Calculated properties

LDA+U gives sphalerite (zinc(II) sulfide) (-1% biaxial strain in the (110) plane) a strain-induced change in total energy of 2.038 meV per atom and an average in-plane normal stress (+ tensile, − compressive) of -1.645 GPa.
PBEsol gives Hf4TaW3Si4 (I-42m) (-1.5% biaxial strain in the (001) plane) a strain-induced change in total energy of 10.04 meV per atom and an average in-plane normal stress (+ tensile, − compressive) of -6.745 GPa.
mBEEF gives half-Heusler TiPtGe (-1.6% biaxial strain in the (001) plane) a strain-induced change in total energy of 6.192 meV per atom and an average in-plane normal stress (+ tensile, − compressive) of -3.544 GPa.
PBEsol predicts that TiSiC2 (R3m) (+1% biaxial strain in the (0001) plane) has a strain-induced change in total energy of 2.876 meV per atom and an average in-plane normal stress (+ tensile, − compressive) of 3.921 GPa.
PET-OMat-S (machine-learned potential) predicts that HfFeNiSi2 (I-4m2) (-1.6% uniaxial strain along [001]) has a strain-induced change in total energy of 2.302 meV per atom and an axial stress under uniaxial loading (tensile positive) of -3.424 GPa.
SevenNet-0 (machine-learned potential) gives TaIr5 (Cmmm) (-0.75% biaxial strain in the (001) plane) a strain-induced change in total energy of 1.485 meV per atom and an average in-plane normal stress (+ tensile, − compressive) of -2.136 GPa.
r2SCAN gives scheelite zirconium orthogermanate (+4.5% biaxial strain in the (001) plane, other dimensions held) a strain-induced change in total energy of 71.38 meV per atom and an average in-plane normal stress (+ tensile, − compressive) of 21.89 GPa.
AM05 gives AlSiCN (P3m1) (-2.4% uniaxial strain along [11-20]) a strain-induced change in total energy of 7.860 meV per atom and an axial stress under uniaxial loading (tensile positive) of -10.08 GPa.
r2SCAN gives chalcopyrite silver gallium ditelluride (+3% biaxial strain in the (110) plane, other dimensions held) a strain-induced change in total energy of 16.92 meV per atom and an average in-plane normal stress (+ tensile, − compressive) of 2.746 GPa.
CHGNet 0.3.0 (machine-learned potential) gives WO3 (Pbcn) (-0.5% uniaxial strain along [100]) a strain-induced change in total energy of 0.147 meV per atom and an axial stress under uniaxial loading (tensile positive) of -1.079 GPa.
vdW-DF3-opt1 predicts that YScIn2N4 (P4mm) (-1% biaxial strain in the (001) plane) has a strain-induced change in total energy of 2.535 meV per atom and an average in-plane normal stress (+ tensile, − compressive) of -3.049 GPa.
PBEsol gives CsScGeBr6 (P312) (+4.5% shear strain between [11-20] and [0001]) a strain-induced change in total energy of 1.112 meV per atom and a shearing stress (τ) of 0.197 GPa.
PET-MAD-S 1.6+D3(BJ) (machine-learned potential) predicts that delafossite copper indium oxide (R-3m) (+0.5% uniaxial strain along [0001]) has a strain-induced change in total energy of 0.254 meV per atom and an axial stress under uniaxial loading (tensile positive) of 1.266 GPa.
MACE-MPA-0 (machine-learned potential) predicts that α-diplatinum silicide (+1.8% shear strain between [110] and [001]) (remark: doubtful) has a strain-induced change in total energy of 0.818 meV per atom and a shearing stress (τ) of 0.930 GPa.
r2SCAN predicts that PbTe (P63/mmc) (-1.6% uniaxial strain along [11-20]) has a strain-induced change in total energy of 1.108 meV per atom and an axial stress under uniaxial loading (tensile positive) of -0.627 GPa.
BLYP predicts that wurtzite magnesium telluride (P63mc) (-2% uniaxial strain along [11-20]) has a strain-induced change in total energy of 1.793 meV per atom and an axial stress under uniaxial loading (tensile positive) of -0.803 GPa.
PET-OMat-S (machine-learned potential) gives BaTiF6 (R-3m) (+2.4% uniaxial strain along [11-20]) a strain-induced change in total energy of 1.461 meV per atom and an axial stress under uniaxial loading (tensile positive) of 1.260 GPa.
r2SCAN gives Cs3Ag2Cl2Br3 (I4/mmm) (+2% uniaxial strain along [110]) a strain-induced change in total energy of 1.450 meV per atom and an axial stress under uniaxial loading (tensile positive) of 0.605 GPa.
r2SCAN predicts that rock-salt zinc(II) oxide (Fm-3m) (-1.5% uniaxial strain along [001]) has a strain-induced change in total energy of 0.965 meV per atom and an axial stress under uniaxial loading (tensile positive) of -2.185 GPa.
r2SCAN gives titania(B) (+1% uniaxial strain along [010]) a strain-induced change in total energy of 0.932 meV per atom and an axial stress under uniaxial loading (tensile positive) of 2.507 GPa.
r2SCAN predicts that CdCN2 (R-3m) (+1.6% biaxial strain in the (11-20) plane, other dimensions held) has a strain-induced change in total energy of 5.213 meV per atom and an average in-plane normal stress (+ tensile, − compressive) of 4.106 GPa.
Vashishta (force field) predicts that 2H-SiC (P63mc) (-4.5% uniaxial strain along [0001]) has a strain-induced change in total energy of 17.50 meV per atom and an axial stress under uniaxial loading (tensile positive) of -10.64 GPa.
PBEsol gives K2Tl3InBr6 (C2) (+1.5% biaxial strain in the (001) plane) a strain-induced change in total energy of 0.805 meV per atom and an average in-plane normal stress (+ tensile, − compressive) of 0.244 GPa.
PET-OMat-S (machine-learned potential) gives hcp Co (P63/mmc) (+2% uniaxial strain along [1-100], other dimensions held) a strain-induced change in total energy of 3.825 meV per atom and an axial stress under uniaxial loading (tensile positive) of 5.604 GPa.
MACE-MPA-0 (machine-learned potential) gives ScInAl2N4 (P2/m) (+2% biaxial strain in the (001) plane, other dimensions held) a strain-induced change in total energy of 13.12 meV per atom and an average in-plane normal stress (+ tensile, − compressive) of 9.710 GPa.
LDA gives CsCl-type potassium hydride (+2.4% biaxial strain in the (001) plane, other dimensions held) a strain-induced change in total energy of 3.678 meV per atom and an average in-plane normal stress (+ tensile, − compressive) of 1.379 GPa.
MACE-MPA-0 (machine-learned potential) gives Nb4W (I4/m) (-0.75% biaxial strain in the (001) plane) a strain-induced change in total energy of 1.258 meV per atom and an average in-plane normal stress (+ tensile, − compressive) of -1.561 GPa.
PET-OMat-S (machine-learned potential) predicts that rutile GeO2 (P42/mnm) (+2% uniaxial strain along [110], other dimensions held) has a strain-induced change in total energy of 4.690 meV per atom and an axial stress under uniaxial loading (tensile positive) of 7.392 GPa.
MACE-MPA-0 (machine-learned potential) gives α-cristobalite silicon dioxide (+1% biaxial strain in the (001) plane, other dimensions held) a strain-induced change in total energy of 0.606 meV per atom and an average in-plane normal stress (+ tensile, − compressive) of 0.640 GPa.
MACE-MPA-0 (machine-learned potential) gives Mg2Cd2Hg2TeS5 (C2) (-3% uniaxial strain along [010]) a strain-induced change in total energy of 1.491 meV per atom and an axial stress under uniaxial loading (tensile positive) of -0.559 GPa.
PET-OMat-S (machine-learned potential) gives Hg2Zn4S5Se (R3m) (-1% biaxial strain in the (0001) plane) a strain-induced change in total energy of 1.536 meV per atom and an average in-plane normal stress (+ tensile, − compressive) of -1.089 GPa.
PET-OMat-S (machine-learned potential) gives TiFeNiAl (F-43m) (+4.5% biaxial strain in the (001) plane, other dimensions held) a strain-induced change in total energy of 50.31 meV per atom and an average in-plane normal stress (+ tensile, − compressive) of 13.13 GPa.